First-principles data

r2SCAN predicts that AgAlO₂ in Pna2₁ has a calculated band gap Eg of 1.29 eV. Measurements on AgAlO2 (Pna21) find a band gap of 2.95 eV (orthorhombic β).
HSE06 gives Mg₂SnSiN₄ in Pc a calculated band gap Eg of 3.63 eV.
r²SCANh predicts that Na₆WN₄ in P6₃mc has a calculated band gap Eg of 2.74 eV.
HSE06 predicts that GeMo2O8 in Pnnm has a calculated band gap Eg of 5.20 eV.